With PET-MAD-S 1.6 (machine-learned potential), we obtain for AgCu (11-20) (space group #166) (8.3 Å film) an E_surf of 1.2 J m-2. Calculations on Ta8Pd (100) (space group #139) (4.8 Å film) with EAM (force field) yield an E_surf of 2.5 J m-2. With DFT (r2SCAN), we obtain for Co2PdNi2 (001) (space group #139) (8.8 Å film) an E_surf of 2.4 J m-2. With hybrid DFT (HSE06), we obtain for the (110) surface of Pb3Sn2S3Se2 (space group I4mm) (11.8 Å film) an E_surf of 0.0 J m-2. Calculations on Li4IrO4 (101) (space group #87) (9.8 Å film) with DFT (r2SCAN) (remark: not the ground state; doubtful: two programs disagree under PBEsol) yield an E_surf of 0.6 J m-2. Calculations on Ag5Al (010) (space group #65) (6.0 Å film) with DFT (PBEsol) yield an E_surf of 1.2 J m-2. Calculations on orthorhombic dichromium boride (010) (5.5 Å film) with hybrid DFT (HSE06) (remark: doubtful: it includes the strain energy of another functional's geometry) yield an E_surf of 3.8 J m-2. With hybrid DFT (HSE06), we obtain for LiCaAs (001) (space group #62) (7.8 Å film) an E_surf of 0.8 J m-2.